{"formula": "PbMoP2O8", "sg": "C2/c, no. 15", "xc": "r2SCAN+U shifted to the HSE06 gap", "direct contribution to the absorption coefficient at 589 nm [per μm]": 12}